Simulation summary

amorphous Si₃N₄ surface terminated with 4.3 NH₂ and 4.3 NH per nm², etch step (*N)2(*NH)SiF + HF(g) + HF(g) → (*N)2SiF2 + *NH2 + HF(g) (HF breaking the Si-N back bond (to *NH), with a second HF as the proton's relay), Si site, starting coordination 1 F (1.61 Å) + 3 N (1.70, 1.78, 1.82 Å), rupture of the 1.70 Å bond, lateral cell area 1.16 nm²
functional: r2SCAN+rVV10
remark: a proton is already shared or passed in the adsorbed state; one patch of a glass that a learned potential made; one site of one small amorphous model; the saddle covers only a later part of the step; the surface is metastable, as it has a lower form
zero-point vibrational energy (ZPVE) correction to the barrier height from the adsorbed state: 0.02 eV

H-Ge(100) surface (2×1, 1 H on each dimer atom), etch step (*Ge)2(*GeH)Ge(OH) + H2O(g) → (*Ge)(*GeH)Ge(OH)2 + *GeH (H2O breaking the Ge-Ge back bond), cell area 1.28 nm²
functional: r2SCAN+rVV10
zero-point vibrational energy (ZPVE) correction to the barrier height from the adsorbed state: -0.12 eV
ZPE correction to ETS (referenced to the separated reactants): -0.05 eV
ZPE correction to E_ads (before reaction): 0.07 eV
ΔZPE of reaction, from isolated reactants to product: 0.00 eV

SiO₂(0001) (α-quartz, 9.7 geminal SiOH/nm²), etch step (*O)2SiCl2 + HCl(g) + H2O(g) → (*O)SiCl3 + *OH + H2O(g) (HCl breaking the Si-O back bond, with H2O as the proton's relay), cell area 1.44 nm²
functional: r2SCAN+rVV10
remark: a proton is already shared or passed in the adsorbed state
zero-point vibrational energy (ZPVE) correction to the barrier height from the adsorbed state: 0.02 eV
zero-point contribution to the pre-reaction co-adsorption energy of the two molecules: 0.14 eV

clean (110)-oriented GaAs surface, reaction GaCl3(g) → GaCl2* + Cl* (dissociative adsorption; GaCl2 goes to the As atom and Cl to the Ga atom) at two bonded surface atoms (bare Ga and bare As), 1.35 nm² supercell
functional: r2SCAN+rVV10
ZPE(TS) − ZPE(adsorbed state): -0.01 eV
zero-point correction to ETS, with the separated reactants as the zero of energy: 0.01 eV
ΔZPE_ads before reaction: 0.02 eV
ΔZPE of reaction (separated reactants → product): 0.02 eV